When a surface O atom (bonded to Al, and to Mo of the adsorbate; 0.6 Å above the adsorbate-free surface's top heavy atom) beside the adsorbed product of the step O-H* + MoF6 → O-MoF5* + HF on surface-hydroxylated (0001) α-Al2O3 (areal density of bridging OH = 15.3 nm⁻²) (coverage 0.73 × 10¹⁴ cm⁻²) is calculated with r2SCAN ΔSCF on r2SCAN+rVV10 geometries (remark: its lab check passed, but had no case like this; the product may have lower forms), the initial-state contribution to the O 1s core-level shift relative to the substrate peak is 2.68 eV.
We ran RPBE on a Ta adatom on Co(0001) (remark: the same calculation in r2SCAN+rVV10 missed its lab check on barriers) and found that its adatom migration barrier for hopping in the most favourable direction is 0.279 eV.
When S substituting for Ni at the (111) twin boundary in MnP-type NiSi (one solute atom per 1.14 nm²) is calculated with RPBE (remark: not checked against measurements; the cut leaves faces that lie above the crystal's plain ones), the Rice-Wang change in work of separation per solute atom, solute left in its as-cleaved position (negative if embrittling) is -2.27 eV.
We ran RPBE//rev-vdW-DF2 on the reaction Al(CH3CH(CH3)O)(N(CH3)2)2* → Al(N(CH3)2)2* + CH3CH(CH3)O* on Al-terminated γ-TiAl(110) (remark: this method puts whole depositions too far uphill) and found that its reaction energy with each species adsorbed separately is -0.18 eV.
We ran ωB97M-V without VV10//ωB97X-D3(BJ) on gaseous HfFCl (name: chlorofluorohafnium) and found that its dipole moment is 0.96 D.
When HCl adsorbed on bare bixbyite-structured In2O3(111) (coverage 0.56 per nm², reacted: split into Cl (on In) and H (on O), 1 Cl-H bond opened) is calculated with HSE06-D3//r2SCAN+rVV10 (remark: not checked against measurements; other products may be lower), the reaction energy for chemisorption from the gas, with reaction at the surface (negative = exothermic) is -2.80 eV.
We ran harmonic transition-state theory on rev-vdW-DF2 on the dissociation of adsorbed CHC(C)O into adsorbed CC(C)O and H on Ru(10-15) (remark: this method missed its lab check on barriers) and found that its lg(k_fwd/s⁻¹) at 200 °C is 7.6, its lg(k_fwd/s⁻¹) at 300 °C is 8.6, its lg(k_fwd/s⁻¹) at 400 °C is 9.4 and its log10 of the reverse rate constant in s⁻¹ at 300 °C, per site at unit coverages is 7.6.
When the band of the Si-H stretch of SiH bonded to three Si (one mode per cell) at the reacting site before the step Cl* + H* → HCl(g) (at the two atoms of one dimer (Si-Cl and Si-H)) on otherwise clean Si(001)-2×1 (2.4 nm² cell) is calculated with r2SCAN+rVV10, the mean bond distance of the stretching bonds is 1.490 Å and the Cartesian force constant of the bonded pair projected onto the bond axis is 16.4 eV/Å².
We ran transition-state theory on rev-vdW-DF2 with r2SCAN+rVV10's prefactor on a single Ru adatom on bare TiN(100) (remark: the same calculation in r2SCAN+rVV10 missed its lab check on barriers) and found that its per-path rate constant for hopping in the lowest-barrier direction at 25 °C is 7.8e+06 s⁻¹, its per-path rate constant for hopping in the lowest-barrier direction at 100 °C is 9.2e+07 s⁻¹, its per-path rate constant for hopping in the lowest-barrier direction at 250 °C is 1.5e+09 s⁻¹ and its per-path rate constant for hopping in the lowest-barrier direction at 400 °C is 7.4e+09 s⁻¹.
When P_Ta in a-Ta4N5 (site-averaged) is calculated with PBEsol on r2SCAN geometries (remark: not checked against measurements; a learned potential made the glass; some hops differ from the host atom's; only 2 sites gave a value; sites were chosen for an easy hop of the host's atom), the impurity–vacancy binding energy with a neighboring V_Ta (positive values mean attraction) is 0.56 eV and the difference in vacancy-mediated diffusion activation energy from Ta self-diffusion, taken as barrier difference less vacancy binding energy is -0.63 eV.
We ran PBE0-D3(BJ)//ωB97X-D3(BJ) on the gas-phase bond fission of ReI2 yielding ReI + I (remark: not checked against measurements; a ground state's spin is unsure) and found that its bond dissociation energy (BDE) at 0 K is 3.48 eV.
We ran RPBE//r2SCAN+rVV10 on the reaction Si3H8(g) → Si2H5* + SiH3* (dissociative adsorption) at the two atoms of one dimer (bare Ge and bare Ge) on otherwise H-saturated Ge(001)(2×1) (2.56 nm² slab cell) (remark: r2SCAN+rVV10 missed its lab check on barriers; one fragment hasn't reached its own site; other bonds change too) and found that its backward reaction barrier is 0.17 eV.